Computed values

At the DFT-r2SCAN level, CuPt-type In0.5Al0.5P (P = 1.5 GPa) shows a cell length a of 3.993 Å, a lattice parameter c of 19.61 Å, a D_calc of 3.749 g cm⁻³, an average nearest-neighbor distance of 2.396 Å, a shortest Al nearest-neighbour distance of 2.341 Å and a largest Al–ligand distance in the first coordination shell of 2.411 Å. According to DFT (LDA), Tl3PO4 [P63] (remark: doubtful: it includes the strain energy of another functional's geometry) has a ΔH_f of -1.65 eV per atom.